First-principles data

| crystal | space group | case | functional | remark | result |
|---|---|---|---|---|---|
| CoNiSi4 | P4/mmm | -4.5% biaxial strain in the (001) plane, other dimensions held | PBEsol | - | N(E) within ~0.2 eV of E$_F$ 0.169 states/eV per atom; strain energy E$_s$ 73.23 meV/atom; average in-plane normal stress (+ tensile, − compressive) -23.10 GPa |
| cubic MnPtAgGa | F-43m, no. 216 | - | LDA | - | N(E) within ~0.2 eV of E$_F$ 0.495 states/eV per atom; ⟨v$_F$⟩ 5.545 10⁵ m/s; spin polarization near E$_F$ -27.11 %; maximum spin magnetic moment on a single atom 3.416 Bohr magnetons |
| hexagonal LaNiSnH$_2$ | P6$_3$/mmc, no. 194 | [0001] axis strained uniaxially by +3% | r2SCAN | - | N(E) within ~0.2 eV of E$_F$ 0.352 states/eV per atom; strain energy E$_s$ 3.477 meV/atom; uniaxial stress σ (positive in tension) 2.438 GPa |
| tetragonal Sr$_2$TiBiO$_6$ | P4/mmm, no. 123 | fixed Sr$_2$TiNbO$_6$ cell | LDA | - | N(E) within ~0.2 eV of E$_F$ 0.082 states/eV per atom |
| orthorhombic TiNbN$_2$ | Pmm2, no. 25 | - | WC | - | N(E) within ~0.2 eV of E$_F$ 0.616 states/eV per atom; ⟨v$_F$⟩ 2.801 10⁵ m/s |
| hexagonal ordered Hf$_{0.5}$Ti$_{0.5}$N | P-6m2, no. 187 | - | PBE | - | N(E) within ~0.2 eV of E$_F$ 0.600 states/eV per atom; spin polarization near E$_F$ 17.29 %; maximum spin magnetic moment on a single atom 0.361 Bohr magnetons |
| orthorhombic Cd$_2$PbSnS$_4$ | Cmmm, no. 65 | - | PBEsol | - | N(E) within ~0.2 eV of E$_F$ 0.179 states/eV per atom |
| monoclinic ordered Ta$_{0.5}$Nb$_{0.5}$W | P2/m, no. 10 | [100] axis strained by -3%, remaining dimensions unchanged | vdW-DF-cx | - | N(E) within ~0.2 eV of E$_F$ 0.605 states/eV per atom |
| rhombohedral NaAg$_4$Sb$_2$ | R-3m, no. 166 | - | SCAN | - | N(E) within ~0.2 eV of E$_F$ 0.272 states/eV per atom |
| rock salt TiN | Fm-3m, no. 225 | under biaxial strain of -3% in the (001) plane | revPBE | - | N(E) within ~0.2 eV of E$_F$ 0.407 states/eV per atom; ⟨v$_F$⟩ 7.196 10⁵ m/s; strain energy E$_s$ 38.04 meV/atom; average in-plane normal stress (+ tensile, − compressive) -22.35 GPa |
| rhombohedral Ti$_2$O$_3$ | R-3c, no. 167 | fixed V$_2$O$_3$ cell | r2SCAN+rVV10 | - | N(E) within ~0.2 eV of E$_F$ 0.477 states/eV per atom |
| tetragonal NbO$_2$ | I4$_1$/amd, no. 141 | under biaxial strain of -1% in the (110) plane | r2SCAN | - | N(E) within ~0.2 eV of E$_F$ 0.233 states/eV per atom; strain energy E$_s$ 2.295 meV/atom; average in-plane normal stress (+ tensile, − compressive) -2.829 GPa |
| monoclinic ordered Ge$_{0.25}$Si$_{0.75}$C | Cm, no. 8 | under biaxial strain of -1% in the (001) plane | GFN1-xTB (tight binding) | - | N(E) within ~0.2 eV of E$_F$ 0.166 states/eV per atom; strain energy E$_s$ 2.228 meV/atom; average in-plane normal stress (+ tensile, − compressive) -3.029 GPa |
| tetragonal BiInN$_2$ | P4/mmm, no. 123 | - | PBEsol | - | N(E) within ~0.2 eV of E$_F$ 0.204 states/eV per atom; ⟨v$_F$⟩ 6.848 10⁵ m/s; Hill shear modulus 74.46 GPa; E$_{VRH}$ 189.6 GPa; elastic tensor component C$_{11}$ 230.0 GPa; elastic tensor component C$_{12}$ 100.9 GPa |
| trigonal TaWN$_2$ | P3m1, no. 156 | under biaxial strain of +3% in the (0001) plane | PBE | - | N(E) within ~0.2 eV of E$_F$ 0.663 states/eV per atom; ⟨v$_F$⟩ 3.125 10⁵ m/s; strain energy E$_s$ 16.96 meV/atom; average in-plane normal stress (+ tensile, − compressive) 6.819 GPa |
| PtPdNi2Si4 | Pm | +2% biaxial strain in the (010) plane | PBEsol | - | N(E) within ~0.2 eV of E$_F$ 0.340 states/eV per atom; strain energy E$_s$ 6.597 meV/atom; average in-plane normal stress (+ tensile, − compressive) 3.845 GPa |
| rhombohedral PbHfH$_6$ | R-3m, no. 166 | - | PBE | - | N(E) within ~0.2 eV of E$_F$ 0.142 states/eV per atom |
| Ba2NbTiO6 | P4/mmm | - | PBE | - | N(E) within ~0.2 eV of E$_F$ 0.214 states/eV per atom; Hill shear modulus 100.1 GPa; E$_{VRH}$ 249.6 GPa; Poisson's ratio ν$_H$ in the Hill approximation 0.246; polycrystalline longitudinal elastic wave velocity v$_l$ 6.881 km s⁻¹; transverse sound velocity v$_t$ of the polycrystalline aggregate 3.993 km s⁻¹ |
| tetragonal ordered CuCl$_{0.75}$Br$_{0.25}$ | P4/mmm, no. 123 | - | PW91 | doubtful | N(E) within ~0.2 eV of E$_F$ 0.021 states/eV per atom |
| tetragonal ZnSiSb$_2$ | P4/mmm, no. 123 | fixed ZnSiBi$_2$ cell | PBEsol | - | N(E) within ~0.2 eV of E$_F$ 0.514 states/eV per atom |
| orthorhombic LaCrGe$_2$ | Cmcm, no. 63 | - | PBEsol | - | N(E) within ~0.2 eV of E$_F$ 0.632 states/eV per atom; spin polarization near E$_F$ -13.78 %; maximum spin magnetic moment on a single atom 2.725 Bohr magnetons |
| rhombohedral ordered Hf$_{0.6}$Ti$_{0.4}$N | R-3m, no. 166 | under biaxial strain of -1.5% in the (0001) plane | PBE | - | N(E) within ~0.2 eV of E$_F$ 0.326 states/eV per atom |
| HfTiSe4 | P-4m2 | - | PBE | doubtful | N(E) within ~0.2 eV of E$_F$ 0.109 states/eV per atom |
| NaHgH3 | Pm-3m | - | r2SCAN | - | N(E) within ~0.2 eV of E$_F$ 0.107 states/eV per atom |